Within HSE, Ba4P2O in I4mm is found to have a calculated lowest direct bandgap of 1.27 eV and a calculated electronic band gap E_g with SOC included of 1.25 eV. Ba6ZrS8 in Fm-3m was studied in HSE, where its calculated lowest direct bandgap equals 3.16 eV and its calculated electronic band gap E_g with SOC included equals 3.12 eV.